Computed values

With r2SCAN+SOC, we obtain for a Sc$_\text{Hf}$ center (site 4 of 4) in monoclinic Hf$_{7}$TiC$_{8}$ in No. 12 (doped with 7.14% scandium) a density of states within about 0.4 eV of the Fermi level of 0.146 states/eV per atom.

Calculations on Ta substituting for Nb (site 1 of 3) in Nb2SSe3 in P-6m2 (1 in 12) with r2SCAN+D3(BJ) yield a density of states within about 0.4 eV of the Fermi level of 0.704 states/eV per atom.

With r2SCAN+SOC, we obtain for a Ta$_\text{Nb}$ center in hexagonal YNbN$_{2}$ in No. 194 (substituted fraction x = 1/8) (remark: doubtful: the average over energy may be far from the value at the Fermi level itself, and can even change the other way) a density of states within about 0.4 eV of the Fermi level of 0.024 states/eV per atom.

With HSEsol, we obtain for monoclinic RhPt$_{2}$Al$_{4}$ in No. 12 a density of states within about 0.4 eV of the Fermi level of 0.120 states/eV per atom.

Calculations on tetragonal LaRhAl$_{5}$ in No. 123 with r2SCAN-L yield a density of states within about 0.4 eV of the Fermi level of 0.292 states/eV per atom.

With r2SCAN+SOC, we obtain for a neutral v$_\text{Au}$ center (4-fold site) in tetragonal Y$_{2}$PdAu$_{3}$Ga$_{4}$ in No. 115 (simulation box of 30 atoms) a density of states within about 0.4 eV of the Fermi level of 0.413 states/eV per atom.

Calculations on a Si$_\text{C}$ center in hexagonal W$_{2}$Cr$_{2}$CN$_{3}$ in No. 187 (substituted fraction x = 1/4) with r2SCAN yield a density of states within about 0.4 eV of the Fermi level of 0.532 states/eV per atom.

Calculations on hexagonal BaHf$_{3}$N$_{4}$ in No. 194 with HSE06 yield a density of states within about 0.4 eV of the Fermi level of 0.226 states/eV per atom.

With HSE06, we obtain for a Co$_\text{Bi}$ center in tetragonal Bi$_{2}$O$_{2}$Te in No. 139 (substituted fraction x = 1/10) a density of states within about 0.4 eV of the Fermi level of 0.129 states/eV per atom, a spin polarisation near the Fermi level of 0.66 %, a net spin moment of the cell of 3.017 μB and a largest spin moment on one atom of 2.657 μB.

With AM05, we obtain for Cd substituting for Mg (10-fold site) in Mg5YPt in Cmcm (1 in 30) a density of states within about 0.4 eV of the Fermi level of 0.486 states/eV per atom.

With r2SCAN+rVV10, we obtain for an As$_\text{P}$ center (4-fold site) in tetragonal ThCo$_{2}$P$_{2}$ in No. 129 (substituted fraction x = 1/12) a density of states within about 0.4 eV of the Fermi level of 0.352 states/eV per atom, a spin polarisation near the Fermi level of 5.52 %, a net spin moment of the cell of 4.108 μB and a largest spin moment on one atom of 0.943 μB.

Calculations on Cl substituting for Se (site 4 of 4) in VMo2NbSe8 in P-6m2 (1 in 24) with HSE06+D3(BJ) (remark: doubtful: the cells may be in different spin or electronic states, so their differences needn't come from the stated change) yield a density of states within about 0.4 eV of the Fermi level of 0.158 states/eV per atom, a spin polarisation near the Fermi level of -0.86 % and a net spin moment of the cell of 3.306 μB.